Simulation summary

When SiGeS4 (P21) is calculated with DFT-LDA, the hole mass (harmonic mean over directions) is 1.269 m_e, the shear modulus (Hill average) is 10.49 GPa, the Young's modulus (Hill average) is 27.03 GPa, the highest zone-centre vibration of the computed cell is 571.5 cm⁻¹, the energy of mixing from SiS2 and GeS2 in the P21/c structure is 0.145 meV/atom and the Poisson's ratio (Hill average) is 0.288. We ran DFT (PBEsol) on RbCl2 (P-1) (remark: doubtful) and found that its hole mass (harmonic mean over directions) is 1.038 m_e. When Sn2ZrF8 (C2/m) is calculated with r2SCAN+rVV10, the hole mass (harmonic mean over directions) is 1.073 m_e. We ran DFT (PBEsol) on Ru8Si9Ge3 (C2) (remark: doubtful: this method may have relaxed the cell to another structure than the given one) and found that its hole mass (harmonic mean over directions) is 0.267 m_e. When Sc4MoWO12 (Amm2) is calculated with DFT (PBEsol) (remark: doubtful), the hole mass (harmonic mean over directions) is 1.869 m_e. We ran EV93 on Rb4Mg2IClBr6 (C2/m) (remark: doubtful) and found that its hole mass (harmonic mean over directions) is 1.126 m_e. When Li3VS3Se (R3m) is calculated with DFT-LDA (remark: doubtful), the hole mass (harmonic mean over directions) is 1.666 m_e. When NaCu3ZrTe2S2 (Cmm2) is calculated with mBJ, the hole mass (harmonic mean over directions) is 0.695 m_e. When Cs3TaS2Se2 (Fmm2) is calculated with r2SCAN meta-GGA (remark: doubtful), the hole mass (harmonic mean over directions) is 2.070 m_e. When CsKPdH6 (F-43m) is calculated with r2SCAN meta-GGA (remark: doubtful), the hole mass (harmonic mean over directions) is 2.339 m_e. We ran rVV10 on a sheet of Mo2SeTe3 (P2/m) (1 layer) and found that its hole mass (harmonic mean over directions) is 0.743 m_e. We ran r2SCAN+rVV10 on a sheet of Cu2MoSe4 (I-42m) (4 layers) and found that its hole mass (harmonic mean over directions) is 0.789 m_e. When AgZnPS4 (I-4) is calculated with DFT (PBEsol), the hole mass (harmonic mean over directions) is 0.725 m_e, the shear modulus (Hill average) is 17.68 GPa, the Young's modulus (Hill average) is 46.35 GPa, the elastic constant C11 is 57.94 GPa, the elastic constant C12 is 23.32 GPa and the elastic constant C13 is 37.22 GPa. When RaBiO2I (Cmcm) is calculated with DFT (PBEsol), the hole mass (harmonic mean over directions) is 2.919 m_e, the shear modulus (Hill average) is 16.44 GPa, the Young's modulus (Hill average) is 42.64 GPa, the Poisson's ratio (Hill average) is 0.297 and the longitudinal speed of sound in a polycrystal is 2.731 km/s. When Au4In4Te3Se5 (P1) is calculated with DFT-LDA, the hole mass (harmonic mean over directions) is 0.536 m_e. When Ga5N2P2As (Imm2) is calculated with DFT (PBEsol) (remark: doubtful), the hole mass (harmonic mean over directions) is 0.172 m_e. When AsSe2 (C2) is calculated with rVV10, the hole mass (harmonic mean over directions) is 0.370 m_e. When a sheet of MoTe2 (molybdenum ditelluride) (P-6m2) (2 layers) is calculated with DFT-LDA, the hole mass (harmonic mean over directions) is 0.702 m_e. When a sheet of MgSn3O4 (C2/m) (2 layers) is calculated with rVV10, the hole mass (harmonic mean over directions) is 1.571 m_e. We ran TASK on NaSnBr3 (Cmc21) (remark: doubtful) and found that its hole mass (harmonic mean over directions) is 1.809 m_e. We ran MS2 on Nb2CoIrPb2 (P-4m2) (remark: doubtful) and found that its hole mass (harmonic mean over directions) is 0.444 m_e. When ZnPS3 (P-1) is calculated with HSE06+D3 (remark: doubtful), the hole mass (harmonic mean over directions) is 1.040 m_e. When Mo2S3Te (P2/m) is calculated with r2SCAN+D3(BJ)+SOC, the hole mass (harmonic mean over directions) is 1.034 m_e. When CsScCdCl6 (P312) is calculated with DFT-LDA (remark: doubtful), the hole mass (harmonic mean over directions) is 7.426 m_e.